Calculations on the Si_La-V_O associate in hexagonal lanthanum oxide (#164) (charge 0, spin 1/2, on the O site with 4 La at a mean 2.39 Å, about Cs symmetry, nucleus: O with 4 La at 2.36 to 2.41 Å, 4.66 Å from the atom with the most spin) with HSE06 (remark: this charge is never the stable one; the sign means little, as η is near 1) yield a ¹⁷O quadrupolar coupling constant CQ of -0.56 MHz and a η of 0.93.
Calculations on the reaction CH3CH2I* → C2H5* + I* on Ru(0001) precovered with 9.8 CO per nm² (1.02 nm² cell) with r2SCAN+rVV10//rev-vdW-DF2 (remark: not checked against measurements) yield a ΔE_rxn (species adsorbed separately) of -0.90 eV.
Calculations on the etch step (*N)(*O)2Si(OH) + H2O(g) → (*O)2Si(OH)2 + *NH (H2O breaking the Si-N back bond) on a-Si2N2O slab carrying 1.7 NH2, 3.4 OH and 3.4 NH per nm² of surface (Si center with bond distances of 1.62, 1.63 and 1.63 Å to O and 1.71 Å to N before reaction, 1.71 Å bond cleaved, 1.18 nm² simulation cell) with RPBE//r2SCAN+rVV10 (remark: not checked against measurements; one patch of a glass that a learned potential made; one site of one small amorphous model; the surface is metastable, as it has a lower form) yield an E_ads of the reactant (negative if bound) of -0.43 eV and a reaction energy E_rxn of product formation at the best site located, referenced to infinitely separated reactants of 0.44 eV.
With optB86b-vdW on r2SCAN geometries, we obtain for the point defect W_Al in hexagonal Ti2AlC (#194) (remark: not checked against measurements) a defect formation energy of dissolved W, chemical potentials fixed by bulk W and bulk Al of 2.41 eV.
With r2SCAN+rVV10 with HSE06 band edges, we obtain for the point defect Cr_i in 2H-molybdenum ditelluride (best-case growth conditions for incorporation, μ_Cr = -0.61 eV with the elemental standard state as zero) (remark: a lower state may be missing; not checked against measurements) an E_form at the VBM (q = +2) of 1.26 eV, an E_form at the VBM (q = +1) of 1.64 eV, an E_form at the VBM (q = 0) of 2.50 eV, an E_form at the VBM (q = -1) of 3.17 eV, an E_form at the VBM (q = -2) of 5.09 eV and a defect formation energy E^f for a mid-gap Fermi level of 2.24 eV.
Calculations on Co on Y's site in cubic Y2O3 (Ia-3) (charge -2, spin 1, on the Y site with 6 O at a mean 2.28 Å, about C1 symmetry, nucleus: O with 3 Y at 2.16 to 2.23 Å, 2.86 Å from the atom with the most spin) with PBEsol on HSE06 geometries yield a ¹⁷O isotropic hyperfine coupling constant of -4.76 MHz, an axial component of the ¹⁷O hyperfine tensor, (A∥ − A_iso)/2 of -2.14 MHz, a ¹⁷O quadrupolar coupling constant CQ of -0.72 MHz and a net spin within the atom's Voronoi cell of 0.023 electrons.
Calculations on polar orthorhombic (Pca21) Hf0.5Zr0.5O2 with Sc on 12.5% of the cation sites and compensating vacancies on 3.12% of the O sites ((001) film at -2% biaxial strain, one quasi-random Hf14Zr14Sc4O62 cell, uniform polarization reversal with oxygen crossing the cation planes, through Pbcm) with r2SCAN (remark: not checked against measurements; the polar phase is strongly distorted) yield a transition-state energy for polarization switching, relative to the initial polar state of 172.6 meV per formula unit, a reaction energy of polarization switching, E_final − E_initial, without dopant rearrangement of 17.0 meV per formula unit and a half the switched polarization along c of 74.9 μC/cm².
With r2SCAN ΔSCF, we obtain for an In atom (with a share of the trapped electrons; neighbours O at 2.08, 2.11, 2.50 and 2.56 Å; nearest metal In at 2.97 Å; 1.64 Å from the defect) at an O vacancy (charge 0; the missing O was bonded to 4 In; nearest metals In at 1.6 Å, In at 2.2 Å, In at 2.2 Å, In at 2.6 Å and In at 3.6 Å) in amorphous oxide of In and Ga in the atomic ratio 2:1 (remark: not checked against measurements; a learned potential made the glass) an In 3d XPS binding energy shift vs. the mean over In atoms in the defect-free film of -0.26 eV.
Calculations on the reaction of HF with Al(OH)2(H2O)–PH2 (model compound for AlP) that cleaves the Al–P linkage in aqueous solution (pathway with the entering group first bound to the metal, at 1 M etchant with 3 more explicit waters) with ωB97M-V/SMD//B3LYP-D4 (remark: this method missed its lab check; the metal has fewer neighbors than in many solids, so may react far more easily than its film; the metal may hold too few waters; ωB97M-V's barriers on metals are below measured ones) yield an overall free-energy barrier ΔG‡ (25 °C, largest climb from the reactants or any earlier minimum) of 45.7 kJ mol⁻¹ and a log10 of the pseudo-first-order Eyring rate constant per bond in s⁻¹ at 25 °C and 1 mol/L etchant of 4.8.
Calculations on the reaction H2O → OH* + H* (dissociative adsorption) on clean anatase TiO2 (101) surface (computational cell spanning 1.16 nm^2) with RPBE//r2SCAN+rVV10 (remark: not checked against measurements) yield an E_ads before reaction (negative = bound) of -0.46 eV, a reaction energy ΔE (separated reactants → product) of -0.10 eV and a reaction energy from infinitely separated reactants to the product, best site found of -0.07 eV.
With transition-state theory on r2SCAN+rVV10, we obtain for the reaction Si-H* + SiCl4 → Si-SiCl3* + HCl (ligand exchange on a hydrogen-ended surface) on Si0.5Ge0.5(100)-(2×1) slab whose dimer atoms each carry one H (1.22 nm² simulation cell) (remark: not checked against measurements; one random arrangement of the alloy) a log10 of the gas-surface reaction rate in s⁻¹ per free site at a reactant gas pressure of 1 Torr and 100 °C of -20.5, a log10 of the gas-surface reaction rate in s⁻¹ per free site at a reactant gas pressure of 1 Torr and 200 °C of -15.7, a log10 of the gas-surface reaction rate in s⁻¹ per free site at a reactant gas pressure of 1 Torr and 300 °C of -12.5, a log10 of the gas-surface reaction rate in s⁻¹ per free site at a reactant gas pressure of 1 Torr and 400 °C of -10.3, a log10 k (s⁻¹) for barrier crossing from the adsorbed state, 100 °C of -13.0 and a log10 k (s⁻¹) for barrier crossing from the adsorbed state, 200 °C of -7.5.
With r2SCAN+rVV10, we obtain for the polar Pca2₁ phase of Hf0.5Zr0.5O2 with 6.25 cat.% Sn ((001) film under +2% biaxial strain, one quasirandom Hf15Zr15Sn2O64 supercell, lowest of the unconstrained polarization-reversal paths found, 32 f.u. reversed) a V‡ per cation site of 34.72 Å3 and a calculated band-gap energy (at the transition state) of 4.51 eV.
Calculations on the etch step (*Ge)2GeF2 + H(g) → (*Ge)GeHF2 + *Ge• (H• breaking the Ge-Ge back bond; once the site has reacted with 1 F2) on slab of Ge(111) whose top-layer atoms are each capped with one F (lateral cell size: 1.25 nm²) with RPBE//r2SCAN+rVV10 (remark: not checked against measurements; an adsorbed atom starts beneath the surface) yield a product energy relative to the separated reactants of -1.38 eV and a reaction energy E_rxn of product formation at the best site located, referenced to infinitely separated reactants of -1.55 eV.
With r2SCAN, we obtain for Ba on Hf's site next to Si on Hf's site in monoclinic HfO2 (P21/c) (charge -2, atom: Si with 5 O at 1.65 to 1.89 Å, part of the defect) a net Bader charge on Si in the ground state of 3.18 e.
With RPBE, we obtain for a single Co adatom at a close-packed step of Rh(100) (remark: the same calculation in r2SCAN+rVV10 missed its lab check on barriers) a terrace hopping barrier, upper terrace of 0.808 eV, a ledge diffusion barrier, hopping at the foot of the step of 0.653 eV, a descent saddle-point energy for the hop mechanism, relative to the upper-edge adsorption site of 1.013 eV, a step-edge (Ehrlich–Schwoebel) barrier for interlayer hopping, descent saddle minus terrace saddle of 0.322 eV, a step-descent barrier by exchange, from the upper step edge of 0.871 eV and an ESB for descent by exchange (descent transition state relative to terrace transition state) of 0.180 eV.
Calculations on randomly placed V vacancies in V3Si (Pm-3n) (6.2 per 100 lattice sites, or 8% of the V sites, begun with parallel moments, atoms at rest, averaged over directions) with PBEsol + Kubo-Greenwood yield a ρ0↑ (↑ = spin parallel to the starting moments) of 210 micro-ohm cm and a residual resistivity ρ_↓ of the spin channel antiparallel to the initial magnetic moments of 210 micro-ohm cm.
With r2SCAN with a full core hole, we obtain for an O atom (neighbours Ga at 1.84 Å (which has 4 O), Ga at 1.89 Å (4 O), In at 2.20 Å (5 O); 2.44 Å from the defect) at an O vacancy (charge +2; the missing O was bonded to 3 Ga; nearest metals Ga at 2.1 Å, Ga at 2.6 Å, Ga at 2.7 Å, Ga at 3.1 Å and Ga at 3.4 Å) in amorphous oxide of In and Ga in the atomic ratio 1:5 (convolved with a 1 eV broadening function, energies calibrated on the observed peak of ZnO) (remark: not checked against measurements; a learned potential made the glass; includes a lasting rearrangement of the glass) a peak absorption cross section at the oxygen K edge (1st peak out of 3) of 1.63 Mb, an oxygen K-edge photoabsorption cross section at peak 2 of 3 of 0.88 Mb and an oxygen K-edge X-ray absorption cross section at peak 3 of 3 of 0.42 Mb.
With r2SCAN, we obtain for Ag on Zn's site next to a vacancy of O in wurtzite ZnO (P63mc) (net spin 1 μB at charge 0 and 0 μB at charge -1) (remark: one charge is never the lowest (negative U); such values missed their lab check) a ΔE_rel at q = 0, initial geometry q = -1 of 0.55 eV, a Huang–Rhys factor for lattice relaxation after the charge-state change -1 → 0, evaluated in charge state 0 of 23, an effective phonon energy ħΩ in charge state 0, along the 0/-1 configuration coordinate of 17 meV, a ΔE_rel at q = -1, initial geometry q = 0 of 0.62 eV, a Huang–Rhys factor for lattice relaxation after the charge-state change 0 → -1, evaluated in charge state -1 of 23 and an effective phonon energy ħΩ in charge state -1, along the 0/-1 configuration coordinate of 21 meV.
Calculations on Si on Zr's site next to Ta on Zr's site in monoclinic ZrO2 (P21/c) (charge +1, C1 symmetry) with HSE06 at r2SCAN's lattice yield a mean Si–O distance (defect Si to 3 O neighbours) of 1.657 angstrom.
With PBEsol, we obtain for sulfur replacing niobium at the pure screw (1/2)⟨111⟩ dislocation in cubic niobium (Nb) (#229) (slip vector 1/2⟨111⟩, line sense along ⟨111⟩, one defect per 8.5 Å of dislocation length) (remark: the same calculation in r2SCAN missed its lab check in other metals) a dislocation binding energy Eb (Eb > 0 means attraction) of 0.86 eV.
With LC-ωPBE-D3(BJ)/SMD//B3LYP-D4, we obtain for the aqueous oxidation of the Si-Si bond of Si(OH)3-Si(SiH3)2GeH3 (a cluster model of SiGe) by HO2⁻ (3 further explicit waters, etchant at 1 mol/L, multistep oxidation) (remark: this method missed its lab check; the change with temperature is unreliable) a log10 of the pseudo-first-order Eyring rate constant per bond in s⁻¹ at 80 °C and 1 mol/L etchant of 2.7.
With transition-state theory with Eckart tunneling on r2SCAN-D4//ωB97X-D3(BJ), we obtain for the gas-phase reaction Ti(CH3)Cl3 + H2O2 → Ti(CH3)(OOH)Cl2 + HCl (remark: the same calculation in ωB97M-V missed its lab check on rates) a decadic logarithm of the reaction rate constant in cm³ per molecule per second at 100 °C in the high-pressure limit of -15.7, a decadic logarithm of the reaction rate constant in cm³ per molecule per second at 200 °C in the high-pressure limit of -15.5, a decadic logarithm of the reaction rate constant in cm³ per molecule per second at 300 °C in the high-pressure limit of -15.3 and a decadic logarithm of the reaction rate constant in cm³ per molecule per second at 400 °C in the high-pressure limit of -15.1.
Calculations on the 11 O atoms (those within 4 Å of the defect) at an O vacancy (charge +2; the missing O was bonded to 3 Ga; nearest metals Ga at 2.4 Å, Ga at 2.7 Å, Ga at 2.8 Å, Ga at 3.0 Å and Ga at 3.0 Å) in Ga2O3 in the amorphous state with r2SCAN (remark: not checked against measurements; a learned potential made the glass; without the cell's charged background, about 0.2 eV higher per unit of positive charge) yield a mean O 1s ΔBE (initial state, same atoms, defective minus defect-free) of 0.04 eV.
Calculations on titanium diffusion via vacancies in hexagonal molybdenum monocarbide (MoC) (#187) (substitutional on the Mo site, paired with V_Mo) with r2SCAN yield a QTAIM charge of Ti in the ground-state configuration of 1.68 e, a magnetic moment of Ti in the lowest-energy state of 0 Bohr magnetons, a relaxation volume in the lowest-energy state of -1.7 Å3, a closest Ti-C contact in the lowest-energy structure of 2.18 angstrom and a closest Ti-Mo contact in the lowest-energy structure of 2.80 angstrom.